Calculated properties

Hf₂Ga(101) slab in I4/mcm, 8.3 Å film
functional: PET-OMat-S (machine-learned potential)
γ_surf: 1.79 J/m^2

Ag in R-3m, (10-11) surface, 12.3 Å film
functional: SCC-DFTB (tight binding)
γ_surf: 1.11 J/m^2
observed: Ag (Fm-3m): mean surface energy 1.14 J/m² (crystal-vapor)

Na₃Ag₂F₅(010) slab in Immm, 7.3 Å film
functional: DFT (PBE)
γ_surf: 0.22 J/m^2

PtNiAlAs(100) slab in Pmn2₁, 3.7 Å film
functional: DFT (PBE)
γ_surf: 1.00 J/m^2

B2 RuAl(110) slab, 6.3 Å film
functional: DFT (PBEsol)
γ_surf: 2.53 J/m^2

NiRu(101) slab in P4/mmm, 17.0 Å film
functional: DFT (PBE)
γ_surf: 2.00 J/m^2

ZrSi2 in Cmcm, (001) surface, 9.1 Å film
functional: DFT (PBEsol)
γ_surf: 1.75 J/m^2

anti-K2NiF4-type Ca₄As₂O(100) slab, 4.5 Å film
functional: DFT (PBEsol)
γ_surf: 0.77 J/m^2

Li(001) slab in Fm3̄m, 8.6 Å film
functional: DFT (PBE)
γ_surf: 0.48 J/m^2

Cs6O2ICl in P-6m2, (11-20) surface, 8.1 Å film
functional: MACE-MPA-0 (machine-learned potential)
γ_surf: 0.08 J/m^2

C16 Zr₂Fe(101) slab, 6.3 Å film
functional: SevenNet-0 (machine-learned potential)
γ_surf: 1.64 J/m^2

KAuCl4 in I4/mcm, (100) surface, 3.5 Å film
functional: PET-OMAD-S+D3(BJ) (machine-learned potential)
γ_surf: 0.21 J/m^2

Ga₃PAs₂(112̄0) slab in P3m1, 3.9 Å film
functional: DFT (PBEsol)
γ_surf: 0.59 J/m^2

CoCu₂(001) slab in I4/mmm, 16.5 Å film
functional: DFT (PBE)
remark: doubtful: it includes the strain energy of another functional's geometry
γ_surf: 1.51 J/m^2

Pd(110) slab in Fm3̄m, 9.6 Å film
functional: DFT (PBE)
remark: doubtful: it includes the strain energy of another functional's geometry
γ_surf: 1.58 J/m^2
observed: Pd (fcc, Fm-3m): mean surface energy 2.1 J/m²

SiSe2 in I-42d, (110) surface, 6.0 Å film
functional: PET-OMat-S (machine-learned potential)
γ_surf: 0.44 J/m^2

Si₂CGe(112̄0) slab in R3m, 6.9 Å film
functional: WC
remark: doubtful: it includes the strain energy of another functional's geometry
γ_surf: 0.81 J/m^2

YNi₂B₂C(100) slab in I4/mmm, 5.3 Å film
functional: DFT (PBEsol)
γ_surf: 2.44 J/m^2

L12 LuPd₃(111) slab, 6.9 Å film
functional: DFT (PBEsol)
γ_surf: 1.72 J/m^2

fcc La in Fm-3m, (001) surface, 5.1 Å film
functional: DFT (PBE)
remark: doubtful: it includes the strain energy of another functional's geometry
γ_surf: 0.73 J/m^2

MnP-type NiSi(100) slab, 15.3 Å film
functional: DFT-LDA
remark: doubtful: it includes the strain energy of another functional's geometry
γ_surf: 2.59 J/m^2

Sc₃In₂N₅(100) slab in C2/m, 18.4 Å film
functional: SevenNet-l3i5 (machine-learned potential)
γ_surf: 1.54 J/m^2

beta-MoB₂(112̄0) slab in R3̄m, 6.0 Å film
functional: MACE-MPA-0 (machine-learned potential)
γ_surf: 2.91 J/m^2

Nb₃VN₄(112̄0) slab in P6̄m2, 5.8 Å film
functional: DFT (PBE)
remark: doubtful: it includes the strain energy of another functional's geometry
γ_surf: 2.60 J/m^2

wurtzite InSb(112̄0) slab, 6.9 Å film
functional: DFT (PBEsol)
γ_surf: 0.41 J/m^2

Fe3Si in Fm-3m, (110) surface, 7.9 Å film
functional: DFT (PBEsol)
remark: doubtful: it includes the strain energy of another functional's geometry
γ_surf: 2.65 J/m^2

MgZnSSe(112̄0) slab in P3m1, 10.0 Å film
functional: SevenNet-0 (machine-learned potential)
γ_surf: 0.43 J/m^2

Pb3Ge2Si in P3m1, (11-20) surface, 9.0 Å film
functional: PET-OMAD-S (machine-learned potential)
γ_surf: 0.63 J/m^2

KI in Pm-3m, (110) surface, 12.3 Å film
functional: PBE+SOC
remark: doubtful: it includes the strain energy of another functional's geometry
γ_surf: 0.17 J/m^2
observed: KI (Fm-3m): surface energy 0.139 J/m² ((001) face, extrapolated to 0 K, cleavage or contact angle)

CoF₃(101̄0) slab in R3̄c, 4.4 Å film
functional: PBE+U
remark: not the ground state; doubtful: it includes the strain energy of another functional's geometry
γ_surf: 0.05 J/m^2

tetragonal scheelite BiVO4 in I41/a, (001) surface, 5.8 Å film
functional: DFT (r2SCAN)
γ_surf: 0.41 J/m^2

MnFe2Si in Fm-3m, (110) surface, 7.8 Å film
functional: PET-OMat-S (machine-learned potential)
γ_surf: 2.24 J/m^2